Crystal & Space group & Functional & Result \\
\hline
HfRhIrZn & F-43m & r²SCAN & ⟨q$_{Bader}$⟩(Hf) 1.80 e; ⟨q$_{Bader}$⟩(Rh) -0.80 e; ⟨q$_{Bader}$⟩(Ir) -1.38 e; ⟨q$_{Bader}$⟩(Zn) 0.39 e \\
Ca8InGa2 & Immm & r²SCAN & ⟨q$_{Bader}$⟩(Ca) 1.16 e; ⟨q$_{Bader}$⟩(In) -3.09 e; ⟨q$_{Bader}$⟩(Ga) -3.11 e \\
molybdenum sulfoselenide & P-3m1 & r2SCAN+rVV10 & ⟨q$_{Bader}$⟩(Mo) 1.19 e; ⟨q$_{Bader}$⟩(Se) -0.52 e; ⟨q$_{Bader}$⟩(S) -0.67 e \\
InAg & P2$_{1}$/m & r²SCAN & ⟨q$_{Bader}$⟩(Ag) -0.33 e; ⟨q$_{Bader}$⟩(In) 0.33 e \\
Sc2Mg2Ag & I4/mmm & r²SCAN & ⟨q$_{Bader}$⟩(Sc) 1.26 e; ⟨q$_{Bader}$⟩(Mg) -0.34 e; ⟨q$_{Bader}$⟩(Ag) -1.85 e \\
AlBaBO$_{4}$ & Cm & r²SCAN & ⟨q$_{Bader}$⟩(Ba) 1.64 e; ⟨q$_{Bader}$⟩(Al) 2.58 e; ⟨q$_{Bader}$⟩(B) 2.44 e; ⟨q$_{Bader}$⟩(O) -1.66 e \\
BeZn$_{4}$S$_{5}$ & I-4m2 & r²SCAN & ⟨q$_{Bader}$⟩(Zn) 0.96 e; ⟨q$_{Bader}$⟩(Be) 1.68 e; ⟨q$_{Bader}$⟩(S) -1.10 e \\
CuBaSi$_{2}$As$_{3}$ & Pnma & r²SCAN & ⟨q$_{Bader}$⟩(Ba) 1.42 e; ⟨q$_{Bader}$⟩(Cu) 0.13 e; ⟨q$_{Bader}$⟩(Si) 0.86 e; ⟨q$_{Bader}$⟩(As) -1.09 e \\